Al (aluminum) in Fm-3m, (111) cleavage through a layer of interstitial H, H areal density 29.04 nm⁻², i.e. 2 per 2D primitive cell, uncharged cell, interlayer spacing 2.30 Å at the cut by DFT-r2SCAN (remark: the guests by themselves already part the crystal) -> cohesive stress at a rigid separation of 0.25 Å 9.78 GPa, cohesive stress at a rigid separation of 0.45 Å 11.1 GPa, cohesive stress at a rigid separation of 0.65 Å 10.3 GPa, cohesive stress at a rigid separation of 0.9 Å 8.19 GPa, cohesive stress at a rigid separation of 1.4 Å 4.80 GPa, cohesive stress at a rigid separation of 2.2 Å 2.03 GPa